Simulation summary

Calculations on Fe7Ni (space group Pmmm) with PET-OMat-S (machine-learned potential) yield a volume of 11.5 Å³/atom.